Task: estimate the r2SCAN+U result for BiMnO4 (space group I41/a).
Answer: hole mass (in the ab plane) 2.3 m_e and hole mass (along c) 1.5 m_e